Simulation summary

Compound & Space group & Case & Method & Calculated smallest valence-to-conduction band gap at the same k-point [eV] \\
\hline
In$_{2}$AlP$_{3}$ (010) & Cm, No. 8 & film thickness 12.2 Å & HSE12 & 2.495 \\